Relaxed structures from a DFT study of Hf on Si's site near the interface of orthorhombic Hf0.5Zr0.5O2(100) on amorphous SiO2

They can include metastable forms and reference structures, such as a clean host or a free molecule. Learned potentials proposed many of the starting structures, and made any amorphous part.

A periodic cell (Hf26O174Si36Zr25, charge +2), relaxed in r2SCAN:
261
Lattice="11.3069 0 0 0.0483 11.343 0 0 0 25.8547" pbc="T T T"
O 11.138 10.361 0.015
O 6.684 1.038 0.144
O 0.376 6.846 0.125
O 9.238 1.915 0.306
O 2.741 5.947 0.335
O 7.085 8.743 0.316
O 2.418 11.123 0.425
O 4.774 4.109 0.476
Zr 2.382 1.927 0.991
Zr 9.041 4.117 0.97
Hf 1.002 4.995 0.979
Zr 11.327 8.659 1.083
Zr 4.59 5.877 1.299
Hf 3.475 9.531 1.256
Zr 6.819 10.68 1.265
Hf 10.444 0.664 1.432
Hf 5.87 2.771 1.391
Hf 8.214 7.391 1.403
O 8.774 10.737 1.703
O 4.214 1.585 1.809
O 10.851 3.632 1.831
O 6.543 6.221 1.839
O 1.827 8.466 1.975
O 0.932 1.126 2.479
O 7.675 3.326 2.452
O 1.994 3.484 2.464
O 9.95 7.941 2.497
O 5.319 10.13 2.45
O 8.858 5.632 2.576
O 4.174 7.961 2.619
O 11.042 10.259 2.646
O 6.476 1.039 2.736
O 3.311 5.627 2.795
O 0.69 6.1 2.877
O 7.492 8.67 2.975
O 2.993 10.71 3.003
O 9.765 1.594 3.138
O 5.292 3.971 3.055
Zr 0.237 2.872 3.643
Zr 4.632 0.545 3.665
Zr 7.032 5.115 3.667
Zr 2.456 7.336 3.661
Zr 9.279 9.708 3.688
Hf 7.94 1.817 4.035
Hf 10.299 6.321 3.995
Hf 5.661 8.592 3.978
Hf 1.218 10.909 3.994
Hf 3.42 4.076 4.073
O 3.465 1.979 4.467
O 10.309 4.258 4.508
O 5.809 6.539 4.47
O 1.245 8.809 4.507
O 8.067 11.089 4.513
O 0.486 1.296 5.048
O 9.562 8.105 5.028
O 5.045 10.338 5.048
O 7.281 3.567 5.081
O 2.721 5.821 5.175
O 8.462 5.843 5.21
O 3.926 8.083 5.246
O 10.71 10.396 5.25
O 6.149 1.296 5.321
O 1.665 3.555 5.255
O 4.673 4.257 5.74
O 0.17 6.525 5.696
O 6.938 8.808 5.689
O 2.462 11.083 5.704
O 9.147 2.019 5.769
Zr 2.297 1.802 6.311
Zr 9.093 4.098 6.307
Zr 4.564 6.352 6.306
Zr 0.057 8.635 6.267
Zr 6.845 10.89 6.296
Hf 10.352 0.64 6.618
Hf 8.115 7.422 6.589
Hf 3.639 9.689 6.621
Hf 5.856 2.881 6.685
Hf 1.347 5.139 6.677
O 6.427 6.224 7.105
O 1.915 8.556 7.126
O 4.132 1.738 7.199
O 10.934 3.974 7.17
O 8.675 10.827 7.161
O 0.817 1.124 7.612
O 9.879 7.953 7.634
O 7.623 3.434 7.736
O 3.144 5.652 7.719
O 5.401 10.236 7.686
O 8.775 5.692 7.846
O 11.03 10.213 7.819
O 4.274 7.984 7.855
O 6.525 1.159 7.974
O 1.98 3.394 7.952
O 0.742 6.278 8.342
O 7.503 8.562 8.334
O 9.76 1.744 8.428
O 5.236 3.952 8.429
O 3.056 10.821 8.365
Zr 6.935 5.225 8.927
Zr 2.505 7.426 8.886
Zr 9.208 9.744 8.884
Zr 4.745 0.64 8.983
Zr 0.166 2.89 8.967
Hf 1.209 10.844 9.14
Hf 10.204 6.428 9.187
Hf 5.692 8.713 9.298
Hf 7.927 1.933 9.356
Hf 3.418 4.045 9.36
O 5.68 6.624 9.676
O 1.21 8.775 9.651
O 10.317 4.371 9.841
O 3.528 1.973 9.998
O 8.263 11.271 9.961
O 0.614 1.221 10.125
O 9.608 8.163 10.235
O 2.712 5.827 10.269
O 5.103 10.458 10.317
O 7.299 3.706 10.42
O 8.409 5.984 10.404
O 10.706 10.387 10.355
O 3.876 8.213 10.535
O 6.184 1.453 10.63
O 1.599 3.542 10.645
O 7.019 8.958 10.948
O 11.325 6.568 11.028
O 9.163 2.208 11.144
O 4.666 4.314 11.05
O 2.246 10.852 11.088
Zr 0.13 8.691 11.444
Zr 2.176 1.558 11.529
Zr 9.036 4.284 11.514
Zr 4.449 6.409 11.458
Hf 10.02 0.43 11.666
Zr 6.765 10.974 11.701
Hf 8.25 7.564 11.832
Hf 1.218 5.255 11.861
Hf 5.9 3.046 12.112
O 6.391 6.408 12.148
Hf 3.432 9.581 12.237
O 1.887 8.275 12.258
O 0.273 1.475 12.618
O 10.854 3.986 12.555
O 8.498 11.114 12.598
O 3.001 5.801 12.837
O 9.893 8.202 12.885
O 11.015 10.325 12.931
O 3.484 0.901 12.952
O 8.775 5.828 12.995
O 6.095 1.268 13.146
O 5.218 10.368 13.131
O 7.433 3.832 13.223
O 4.617 7.771 13.164
O 1.882 3.257 13.29
Si 0.267 2.853 13.446
O 7.292 8.331 13.524
O 4.506 3.384 13.554
Si 6.104 7.272 13.563
Si 4.817 0.488 13.807
O 0.799 5.873 13.784
Si 10.365 9.291 14.02
Si 7.8 5.172 14.145
O 2.684 9.834 14.103
Si 2.288 6.104 14.334
Si 3.156 3.482 14.399
O 6.486 6.063 14.611
O 0.335 8.691 14.793
O 11.026 2.605 14.892
O 9.26 9.662 15.129
O 2.888 4.863 15.184
O 2.582 7.427 15.178
Si 1.901 8.897 15.159
O 4.758 0.638 15.427
O 2.867 2.317 15.481
O 8.681 4.969 15.469
O 0.425 0.245 16.073
Si 11.094 1.71 16.243
Si 4.114 1.815 16.382
O 9.492 7.366 16.372
O 5.099 3.116 16.498
Si 9.246 8.961 16.61
O 9.554 1.509 16.679
Si 9.428 5.777 16.674
O 1.856 9.5 16.671
O 10.833 5.012 16.942
Si 0.622 10.409 17.201
O 0.594 2.618 17.306
O 7.541 3.057 17.321
O 7.824 9.244 17.371
O 10.521 9.6 17.408
Si 6.073 3.576 17.712
O 3.67 1.431 17.895
Si 8.747 2.183 17.906
Si 11.138 3.845 18.044
O 6.128 5.165 18.04
O 8.689 5.584 18.078
O 1.001 11.094 18.615
O 9.803 3.151 18.686
O 8.113 1.002 18.789
Si 7.1 8.976 18.827
Si 7.348 5.84 18.907
O 5.568 2.797 19.036
O 7.285 7.416 19.121
O 5.495 9.197 19.138
O 0.792 4.44 19.168
Si 4.259 1.906 19.351
O 1.326 7.02 19.773
O 7.859 9.938 19.883
Si 8.505 0.041 20.02
O 4.699 0.587 20.147
Si 0.386 10.922 20.1
O 10.133 11.208 20.074
O 7.478 5.113 20.334
Si 1.175 5.49 20.292
O 3.322 2.732 20.406
O 3.199 8.71 20.573
Si 4.817 8.884 20.598
O 0.651 9.419 20.589
Si 1.679 8.22 20.809
O 2.583 5.135 20.976
O 1.004 0.607 21.142
O 5.096 4.469 21.2
O 5.509 7.565 21.226
O 8.04 0.786 21.355
Si 3.594 3.983 21.437
O 0.04 5.508 21.465
Si 6.635 4.657 21.624
Si 4.713 0.233 21.727
O 5.147 10.019 21.716
O 7.28 3.275 22.136
O 1.318 7.677 22.345
O 3.285 0.456 22.408
Si 7.27 1.694 22.405
O 5.754 1.157 22.544
Si 1.718 0.741 22.566
O 6.633 5.806 22.778
Si 0.376 6.353 22.793
Si 5.611 7.069 22.762
O 3.438 3.727 23.043
O 1.429 2.209 23.187
O 4.127 6.747 23.286
O 10.321 6.683 23.605
O 1.242 11.005 23.678
O 8.083 1.482 23.794
O 1.418 5.682 23.814
O 6.189 8.245 23.753
Si 2.531 2.953 24.139
Hf 2.68 7.059 24.564
O 3.373 1.857 24.992
Si 10.121 6.454 25.208
Si 5.743 8.634 25.238
Si 7.864 1.919 25.296
Si 1.117 11.176 25.264
O 2.221 8.824 25.419
O 1.849 3.6 25.521
O 10.623 4.839 25.592
O 7.344 3.41 25.685
O 5.077 10.051 25.693
O 0.553 1.305 25.789
O 8.584 5.909 25.796
O 4.647 7.569 25.82
O 9.654 7.992 25.82

A periodic cell (Hf26O174Si36Zr25, charge -1, net moment 1 μB), relaxed in r2SCAN:
261
Lattice="11.3069 0 0 0.0483 11.343 0 0 0 25.8547" pbc="T T T"
O 4.477 7.786 0.026
O 6.749 1.032 0.139
O 0.398 6.803 0.101
O 11.07 10.298 0.053
O 9.312 1.894 0.253
O 2.737 5.96 0.29
O 7.043 8.712 0.331
O 2.522 10.994 0.443
O 4.838 4.165 0.466
Zr 2.4 1.821 0.889
Hf 1.017 4.937 0.948
Zr 9.056 4.112 0.957
Zr 0.067 8.604 1.093
Zr 4.575 5.935 1.256
Zr 6.878 10.702 1.294
Hf 10.545 0.606 1.352
Hf 5.871 2.78 1.376
Hf 8.223 7.381 1.406
Hf 3.616 9.585 1.417
O 8.818 10.708 1.692
O 4.252 1.549 1.79
O 10.868 3.632 1.814
O 6.529 6.226 1.83
O 1.95 8.447 1.877
O 7.694 3.316 2.424
O 2.011 3.455 2.427
O 0.973 1.091 2.476
O 9.967 7.917 2.51
O 5.377 10.129 2.499
O 8.862 5.622 2.566
O 11.089 10.226 2.646
O 6.529 1.03 2.723
O 4.236 7.94 2.682
O 3.35 5.613 2.763
O 0.718 6.116 2.855
O 7.523 8.661 2.984
O 9.805 1.574 3.1
O 5.32 3.898 3.082
O 3.054 10.704 3.085
Zr 0.266 2.845 3.612
Zr 2.466 7.332 3.648
Zr 4.695 0.578 3.695
Zr 7.036 5.097 3.66
Zr 9.319 9.698 3.684
Hf 8.004 1.808 4.011
Hf 3.432 4.061 4.045
Hf 10.317 6.311 3.989
Hf 5.708 8.58 4.024
Hf 1.235 10.902 4.008
O 3.475 1.971 4.462
O 10.336 4.244 4.484
O 5.846 6.528 4.487
O 1.259 8.791 4.484
O 8.095 11.082 4.502
O 0.507 1.291 5.049
O 9.588 8.099 5.032
O 7.319 3.559 5.07
O 5.072 10.345 5.065
O 1.683 3.551 5.235
O 2.744 5.814 5.153
O 8.489 5.838 5.198
O 10.74 10.39 5.247
O 6.175 1.301 5.302
O 3.954 8.081 5.261
O 4.688 4.243 5.728
O 0.194 6.511 5.684
O 6.976 8.807 5.705
O 2.465 11.071 5.729
O 9.177 2.005 5.756
Zr 2.309 1.8 6.311
Zr 9.115 4.092 6.295
Zr 4.579 6.339 6.312
Zr 0.087 8.624 6.266
Zr 6.869 10.895 6.303
Hf 10.374 0.63 6.626
Hf 8.139 7.406 6.6
Hf 3.656 9.679 6.627
Hf 5.872 2.879 6.677
Hf 1.365 5.127 6.669
O 6.453 6.213 7.103
O 1.941 8.538 7.117
O 4.162 1.719 7.172
O 10.965 3.955 7.152
O 8.707 10.817 7.153
O 0.837 1.113 7.619
O 9.904 7.943 7.637
O 7.642 3.426 7.732
O 3.157 5.637 7.722
O 5.421 10.225 7.678
O 8.813 5.675 7.834
O 11.053 10.204 7.821
O 2.007 3.38 7.941
O 4.296 7.974 7.865
O 6.555 1.147 7.961
O 0.752 6.271 8.331
O 7.524 8.553 8.336
O 9.767 1.742 8.417
O 5.239 3.942 8.419
O 3.072 10.812 8.376
Zr 6.957 5.216 8.921
Zr 2.514 7.429 8.883
Zr 9.219 9.733 8.886
Zr 4.759 0.638 8.967
Zr 0.177 2.885 8.961
Hf 10.216 6.423 9.191
Hf 1.223 10.828 9.151
Hf 5.71 8.706 9.301
Hf 7.941 1.933 9.359
Hf 3.427 4.042 9.355
O 1.212 8.768 9.647
O 5.689 6.609 9.687
O 10.313 4.362 9.821
O 3.527 1.961 9.975
O 8.279 11.274 9.96
O 0.616 1.21 10.13
O 9.617 8.16 10.244
O 2.719 5.829 10.275
O 5.155 10.462 10.28
O 7.279 3.705 10.439
O 8.415 5.998 10.414
O 10.716 10.382 10.364
O 6.192 1.455 10.634
O 1.608 3.548 10.643
O 3.894 8.219 10.552
O 11.329 6.561 11.021
O 7.032 8.956 10.952
O 9.179 2.211 11.132
O 4.655 4.303 11.057
O 2.267 10.836 11.12
Zr 4.457 6.415 11.448
Zr 0.156 8.675 11.447
Zr 2.185 1.559 11.52
Zr 9.03 4.287 11.506
Hf 10.023 0.426 11.662
Zr 6.759 10.967 11.69
Hf 8.256 7.573 11.846
Hf 1.238 5.27 11.86
Hf 5.91 3.055 12.105
O 6.393 6.407 12.161
O 1.849 8.245 12.307
Hf 3.374 9.527 12.31
O 10.864 4.003 12.531
O 0.278 1.488 12.623
O 8.492 11.127 12.593
O 3.012 5.816 12.852
O 9.906 8.21 12.897
O 3.478 0.982 12.98
O 8.775 5.84 13.022
O 11.012 10.353 12.952
O 6.098 1.282 13.15
O 5.189 10.396 13.117
O 7.436 3.834 13.248
O 4.617 7.779 13.182
O 1.89 3.291 13.287
Si 0.279 2.879 13.417
O 7.3 8.322 13.543
O 4.534 3.429 13.585
Si 6.108 7.281 13.568
Si 4.807 0.515 13.795
O 0.796 5.87 13.788
Si 10.361 9.31 14.02
Si 7.786 5.185 14.15
O 2.719 9.879 14.189
Si 2.277 6.134 14.332
Si 3.163 3.524 14.388
O 6.465 6.062 14.622
O 0.316 8.734 14.839
O 11.019 2.652 14.866
O 9.233 9.657 15.131
O 2.884 4.895 15.193
O 2.548 7.449 15.206
Si 1.892 8.936 15.184
O 4.771 0.685 15.426
O 2.86 2.36 15.481
O 8.638 4.99 15.508
O 0.362 0.255 16.022
Si 11.057 1.73 16.188
Si 4.107 1.852 16.366
O 9.45 7.375 16.433
O 5.068 3.172 16.523
O 9.505 1.554 16.604
Si 9.204 8.976 16.613
Si 9.378 5.785 16.716
O 1.807 9.526 16.717
O 10.785 5.017 16.977
Si 0.562 10.447 17.182
O 0.551 2.612 17.282
O 7.507 3.096 17.316
O 7.779 9.252 17.391
O 10.461 9.64 17.42
Si 6.047 3.617 17.73
O 3.672 1.448 17.883
Si 8.705 2.185 17.853
Si 11.096 3.822 18.04
O 6.111 5.198 18.103
O 8.661 5.588 18.142
O 0.884 11.221 18.568
O 8.072 0.973 18.692
O 9.761 3.116 18.675
Si 7.047 8.991 18.843
O 5.561 2.815 19.047
Si 7.328 5.864 18.981
O 5.43 9.16 19.125
O 0.744 4.38 19.183
O 7.286 7.446 19.184
Si 4.246 1.923 19.343
O 1.246 6.98 19.698
O 7.749 9.996 19.901
Si 8.424 0.091 19.993
O 4.709 0.612 20.138
Si 0.305 10.967 20.057
O 10.043 11.225 20.097
Si 1.093 5.472 20.281
O 3.285 2.743 20.375
O 7.424 5.168 20.429
O 0.576 9.425 20.394
O 3.101 8.691 20.493
Si 4.714 8.865 20.576
Si 1.567 8.217 20.707
O 2.495 5.129 20.977
O 0.928 0.605 21.129
O 5.004 4.523 21.142
O 5.384 7.558 21.249
O 7.949 0.934 21.262
Si 3.523 3.987 21.428
O 11.25 5.508 21.433
Si 4.653 0.232 21.715
Si 6.507 4.708 21.677
O 5.039 10.007 21.683
O 7.115 3.318 22.215
O 1.135 7.731 22.22
O 3.216 0.481 22.334
Si 7.194 1.727 22.418
Si 1.644 0.743 22.565
O 5.715 1.098 22.568
Si 0.291 6.383 22.75
Si 5.431 7.127 22.816
O 6.423 5.832 22.85
O 3.421 3.715 23.025
O 1.397 2.23 23.144
O 3.937 6.919 23.349
O 10.256 6.677 23.603
O 1.193 10.975 23.613
O 1.386 5.763 23.732
O 8.073 1.487 23.755
O 6.079 8.29 23.78
Si 2.526 2.905 24.127
Hf 2.453 7.186 24.639
O 3.374 1.802 24.931
O 1.725 9.017 25.143
Si 10.117 6.434 25.223
Si 1.242 10.75 25.227
Si 7.92 1.909 25.283
Si 5.689 8.722 25.275
O 1.829 3.562 25.489
O 10.62 4.816 25.56
O 7.389 3.396 25.655
O 5.141 10.176 25.74
O 0.682 1.064 25.757
O 8.572 5.891 25.795
O 9.66 7.963 25.841

A periodic cell (Hf26O174Si36Zr25, charge +2), relaxed in r2SCAN:
261
Lattice="11.3069 0 0 0.0483 11.343 0 0 0 25.8547" pbc="T T T"
O 0.62 1.39 0.036
O 11.283 10.405 0.049
O 6.741 1.171 0.131
O 4.746 7.694 0.1
O 10.959 5.289 0.229
O 2.672 6.034 0.244
O 2.587 11.267 0.248
O 9.327 1.98 0.262
O 2.193 3.453 0.258
O 7.184 8.8 0.298
O 4.976 4.296 0.409
Zr 9.188 4.211 1.036
Zr 0.041 8.674 1.079
Hf 3.555 9.541 1.134
Zr 6.828 10.767 1.208
Zr 4.596 5.965 1.274
Hf 10.414 0.692 1.447
Zr 2.336 1.701 1.366
Hf 5.951 2.914 1.368
Hf 1.32 4.992 1.443
Hf 8.235 7.39 1.38
O 4.299 1.715 1.734
O 8.789 10.782 1.655
O 10.947 3.608 1.922
O 6.556 6.271 1.856
O 1.885 8.533 1.854
O 5.332 10.166 2.395
O 7.719 3.404 2.471
O 9.951 7.976 2.492
O 0.836 1.111 2.588
O 3.118 5.575 2.643
O 8.879 5.676 2.607
O 4.171 7.974 2.646
O 11.033 10.269 2.649
O 6.508 1.092 2.717
O 1.941 3.402 2.748
O 0.675 6.286 2.909
O 2.97 10.941 2.861
O 5.279 4.076 3.046
O 7.516 8.682 2.976
O 9.727 1.609 3.146
Zr 4.688 0.588 3.65
Zr 7.036 5.17 3.683
Zr 2.472 7.415 3.679
Zr 9.277 9.737 3.685
Zr 0.128 2.864 3.804
Hf 5.688 8.624 3.961
Hf 1.225 10.898 4.03
Hf 7.921 1.86 4.059
Hf 3.452 4.102 4.113
Hf 10.255 6.415 4.052
O 3.527 2.02 4.471
O 5.783 6.569 4.47
O 1.27 8.841 4.489
O 8.078 11.123 4.513
O 10.32 4.356 4.553
O 9.557 8.151 5.046
O 5.059 10.374 4.996
O 0.501 1.274 5.094
O 7.283 3.61 5.098
O 2.745 5.855 5.121
O 8.454 5.893 5.229
O 3.929 8.126 5.247
O 6.169 1.33 5.318
O 1.682 3.56 5.345
O 10.728 10.403 5.263
O 9.209 2.077 5.745
O 0.191 6.571 5.707
O 6.932 8.828 5.682
O 2.505 11.102 5.671
O 4.683 4.292 5.768
Zr 4.566 6.393 6.326
Zr 0.064 8.659 6.311
Zr 6.855 10.91 6.302
Zr 2.311 1.81 6.35
Zr 9.084 4.145 6.353
Hf 8.097 7.462 6.629
Hf 3.649 9.709 6.629
Hf 10.35 0.651 6.651
Hf 5.861 2.91 6.705
Hf 1.343 5.163 6.7
O 6.425 6.245 7.114
O 1.921 8.595 7.131
O 4.148 1.762 7.201
O 10.93 4.01 7.195
O 8.678 10.836 7.165
O 0.825 1.129 7.613
O 9.887 7.965 7.646
O 5.402 10.254 7.649
O 7.629 3.451 7.747
O 3.133 5.678 7.706
O 11.023 10.23 7.835
O 8.762 5.717 7.87
O 4.272 8.001 7.852
O 6.545 1.17 7.956
O 1.979 3.405 7.99
O 7.5 8.579 8.331
O 9.766 1.754 8.427
O 5.231 3.956 8.444
O 0.734 6.286 8.361
O 3.058 10.85 8.36
Zr 2.503 7.446 8.914
Zr 9.216 9.736 8.914
Zr 4.764 0.661 8.979
Zr 0.176 2.893 8.995
Zr 6.924 5.239 8.964
Hf 10.2 6.427 9.226
Hf 1.22 10.814 9.164
Hf 5.684 8.712 9.309
Hf 7.936 1.939 9.367
Hf 3.413 4.048 9.394
O 1.171 8.752 9.645
O 5.659 6.62 9.677
O 10.305 4.36 9.866
O 3.544 1.976 10.032
O 8.279 11.276 9.968
O 0.653 1.213 10.1
O 5.154 10.473 10.243
O 2.691 5.832 10.275
O 9.594 8.159 10.251
O 7.297 3.704 10.42
O 8.397 5.98 10.436
O 10.705 10.382 10.375
O 3.871 8.229 10.532
O 6.185 1.457 10.588
O 1.593 3.533 10.675
O 7.017 8.941 10.938
O 4.664 4.333 11.051
O 11.287 6.538 11.062
O 2.208 10.8 11.114
O 9.146 2.192 11.158
Zr 2.171 1.517 11.537
Zr 9.022 4.272 11.543
Zr 4.406 6.435 11.472
Zr 0.141 8.667 11.479
Hf 9.975 0.388 11.689
Zr 6.754 10.943 11.665
Hf 1.193 5.236 11.897
Hf 8.226 7.566 11.88
Hf 5.871 3.022 12.072
O 6.351 6.436 12.143
O 1.842 8.21 12.295
Hf 3.325 9.545 12.397
O 0.261 1.438 12.568
O 10.823 3.937 12.604
O 8.466 11.06 12.607
O 2.996 5.742 12.856
O 9.89 8.179 12.914
O 3.45 0.769 12.958
O 8.72 5.801 13.03
O 11.001 10.314 12.971
O 6.072 1.226 13.078
O 5.234 10.302 13.077
O 7.373 3.806 13.206
O 4.562 7.766 13.188
O 1.864 3.173 13.313
Si 0.25 2.779 13.451
O 4.471 3.295 13.516
Si 6.059 7.277 13.574
O 7.274 8.292 13.569
Si 4.832 0.413 13.754
O 0.794 5.782 13.822
Si 7.692 5.148 14.136
Si 10.361 9.267 14.052
O 2.704 9.793 14.269
Si 3.149 3.4 14.399
Si 2.284 6.021 14.358
O 6.367 6.02 14.589
O 0.319 8.653 14.836
O 11.031 2.395 14.88
O 2.891 4.771 15.198
O 2.564 7.335 15.213
Si 1.885 8.807 15.241
O 9.247 9.656 15.154
O 4.839 0.539 15.369
O 2.916 2.215 15.474
O 8.511 4.925 15.495
O 0.537 0.101 16.22
Si 11.171 1.556 16.258
Si 4.191 1.695 16.316
O 9.401 7.325 16.314
O 5.164 3.004 16.469
Si 9.363 5.736 16.614
Si 9.171 8.916 16.611
O 9.649 1.312 16.727
O 10.756 4.913 16.737
O 1.8 9.276 16.803
O 0.642 2.572 17.247
O 7.634 2.875 17.249
Si 0.595 10.22 17.315
O 7.748 9.2 17.387
O 10.44 9.501 17.463
Si 6.183 3.413 17.662
O 3.792 1.208 17.808
Si 8.835 2.046 17.905
Si 11.126 3.815 17.88
O 6.241 4.988 18.034
O 8.768 5.585 18.101
O 9.855 3.099 18.62
Si 7.011 8.914 18.84
O 0.96 10.793 18.785
O 8.248 0.901 18.86
O 0.765 4.568 18.914
Si 7.394 5.769 18.896
O 5.715 2.571 18.965
O 7.134 7.333 19.05
Si 4.315 1.812 19.224
O 5.419 9.188 19.225
O 0.982 7.135 19.849
O 3.301 2.87 19.929
O 7.802 9.842 19.908
Si 1.087 5.538 20.102
Si 8.549 11.257 20.101
O 4.596 0.633 20.263
Si 0.375 10.809 20.282
O 10.105 10.967 20.299
O 7.595 5.131 20.365
O 2.608 5.308 20.583
O 3.137 8.441 20.609
Si 4.72 8.831 20.666
O 5.125 4.599 20.794
Si 3.62 4.11 20.925
Si 1.612 8.117 20.978
O 0.984 0.695 21.095
O 0.761 9.459 21.087
O 5.507 7.581 21.308
O 7.972 0.687 21.398
O 0.072 5.233 21.352
Si 6.577 4.636 21.509
Si 4.584 0.259 21.832
O 4.813 10.005 21.795
O 7.047 3.175 21.98
Si 7.2 1.639 22.41
O 3.212 0.743 22.518
Si 1.621 0.944 22.538
O 3.405 3.71 22.482
O 1.319 7.316 22.469
O 5.743 0.995 22.678
Si 0.337 5.963 22.748
O 6.461 5.665 22.76
Si 5.522 6.994 22.817
O 1.204 2.447 23.018
O 4.029 6.73 23.347
Si 2.178 3.633 23.499
O 10.308 6.246 23.583
O 1.385 5.057 23.657
O 1.133 11.244 23.663
O 8.1 1.634 23.762
O 6.209 8.132 23.786
Hf 2.508 7.247 24.547
O 2.95 3.242 24.917
Si 10.284 6.561 25.207
Si 5.833 8.675 25.239
O 2.682 9.02 25.204
Si 7.934 2.041 25.284
O 0.535 7.402 25.275
Si 1.17 11.309 25.255
O 5.246 10.152 25.617
O 7.471 3.527 25.719
O 8.726 5.886 25.77
O 9.68 8 25.842
